a 2-atom Ni cluster on hydroxylated monoclinic HfO2(-111), with 2.3 terminal OH and 2.3 bridging OH per nm², lowest flat-lying form by r2SCAN+rVV10 -> shortest Ni-Ni distance within the cluster 2.21 Å, shortest distance to a surface O atom 1.91 Å, net Bader charge on the cluster 0.22 e, net Hirshfeld spin moment on the cluster 2.0 μB, adhesion energy against the free cluster frozen in this shape (positive if bound) 3.58 eV
nickel cluster (n = 5) on a monolayer MoTe2 support, lowest flat-lying form by r2SCAN+rVV10 (remark: an atom lies within the surface; the flat form isn't level) -> shortest Ni-Ni distance within the cluster 2.26 Å, shortest distance to a surface Mo atom 2.32 Å, net Bader charge on the cluster -0.29 e, net Hirshfeld spin moment on the cluster 2.0 μB, adhesion energy against the free cluster frozen in this shape (positive if bound) 7.33 eV